At the TASK level, a Si DB backed by three C atoms near the 4H-SiC(1-100)/SiO2 interface (0.3 Å on the 4H-SiC side of interface 1) (remark: one site in one model; shallow levels aren't counted) shows a thermodynamically stable charge state with E_F at the 4H-SiC valence band maximum of 1 e and a lowest-formation-energy charge state at the 4H-SiC conduction band minimum of -1 e.